Calculated properties

Calculations on Ag2Au2SnPbO4 (C2, No. 5) ((001) plane strained biaxially by +1%, remaining dimensions unchanged) with DD-r2SCANH yield a calculated E_g of 1.84 eV. Calculations on MgHg2ZnTe4 (magnesium mercury zinc telluride) (P-4m2, No. 115) with PET-OMat-S (machine-learned potential) yield an average volume per atom of 34.3 Å^3/atom. With PBEsol, we obtain for GaAlAs2 (gallium aluminum arsenide) (C2/m, No. 12) (remark: without LO-TO splitting) a highest optical phonon frequency at Γ of 353 cm⁻¹. With PBEsol, we obtain for WSe3 (tungsten selenide) (Im-3, No. 204) (-1% (001) biaxial strain) (remark: without LO-TO splitting) a highest optical phonon frequency at Γ of 281 cm⁻¹.